AcOBr (#129)
functional: r2SCAN+D4
ρ_calc: 7.79 g/cm³
ΔE vs. competing phases: -209 meV atom⁻¹
lab value: density 7.89 g/cm³ (PbFCl type, X-ray density from lattice constants, X-ray diffraction)

Be2PtSe3 (P-3m1)
functional: r²SCAN
ρ_calc: 6.62 g/cm³
ΔE vs. competing phases: 217 meV atom⁻¹
cohesive energy (E_coh): 4.02 eV atom⁻¹
Fermi-level density of states: 0.36 per eV per atom